Simulation summary

Q: What does r²SCAN give for the interstitial-substitutional O-P pair (P on the Cu site) in copper (Fm-3m) (108-atom host supercell)?
A: The distance between the oxygen and phosphorus atoms in the most energetically favorable arrangement found is 1.64 Å.